Computed values

According to HSE06, La2TeSeO6F2 (P1) (remark: doubtful: it includes the strain energy of another functional's geometry) has an energy of mixing from LaSeO3F and LaTeO3F in the P-1 structure of 2.431 meV/atom.